DFT results

Mn-Pd compound Mn3Pd5 [Cmmm], strontium dissolved at low concentration by r2SCAN meta-GGA (remark: it replaces Mn) -> E_sol at the solubility limit 1.73 eV, misfit volume ΔV 15.5 Å³ per solute atom